Calculated properties

With DFT (r2SCAN), we obtain for Arᵢ migration in PtAl₂ in Fm3̄m, No. 225 (resting state: Ar_Pt + kicked-out Pt) (remark: not checked against measurements; the lowest interstitial has a host atom off its site, which may take a high barrier to reach; in the undisturbed crystal it would dissolve less, bind to vacancies much more strongly and perhaps move faster; reaching this path from the most stable site may cost more) a migration energy for three-dimensional diffusion excluding zero-point energy of 1.78 eV. With r2SCAN+rVV10 on rescaled r2SCAN geometries, we obtain for Bᵢ migration in NiSi in Pnma, No. 62 (remark: not checked against measurements; the barrier for three-dimensional diffusion is at rougher settings; one hop wasn't confirmed by a DFT saddle, so a barrier may be higher) a migration energy for three-dimensional diffusion excluding zero-point energy of 1.13 eV and an energy barrier to diffusion in 3D with zero-point vibrational energy from r2SCAN of 1.11 eV. With r2SCAN+rVV10 on rescaled r2SCAN geometries, we obtain for Brᵢ migration in TiAlN₂ in I4₁/amd, No. 141 (resting state: Br_N + kicked-out N) (remark: not checked against measurements; the small cell strains the interstitial, raising its energy; the small cell strains the saddle, raising its energy; a lower path may have been missed) a migration energy for three-dimensional diffusion excluding zero-point energy of 4.71 eV and an energy barrier to diffusion in 3D with zero-point vibrational energy from r2SCAN of 4.70 eV. Calculations on He migration by the interstitial mechanism in NiSi2 in Fm-3m (on the way He takes a site of Si and pushes that atom out) with r2SCAN+rVV10 on rescaled r2SCAN geometries (remark: not checked against measurements; a lower path may have been missed) yield a migration energy for three-dimensional diffusion excluding zero-point energy of 3.45 eV and an energy barrier to diffusion in 3D with zero-point vibrational energy from r2SCAN of 3.41 eV. Calculations on Pᵢ migration in Mo₃Al in Pm3̄n, No. 223 with DFT (r2SCAN) (remark: not checked against measurements) yield a migration energy for three-dimensional diffusion excluding zero-point energy of 0.24 eV and a zero-point-corrected energy barrier to three-dimensional migration of 0.22 eV. Calculations on Nᵢ migration in Ag in Fm3̄m, No. 225 with RPBE on rescaled r2SCAN geometries (remark: the same calculation in r2SCAN missed its lab check on diffusivities) yield a migration energy for three-dimensional diffusion excluding zero-point energy of 0.53 eV and an energy barrier to diffusion in 3D with zero-point vibrational energy from r2SCAN of 0.52 eV. Calculations on C migration by the interstitial mechanism in WSi2 in I4/mmm with DFT (r2SCAN) (remark: not checked against measurements) yield a migration energy for three-dimensional diffusion excluding zero-point energy of 0.95 eV and a zero-point-corrected energy barrier to three-dimensional migration of 0.89 eV.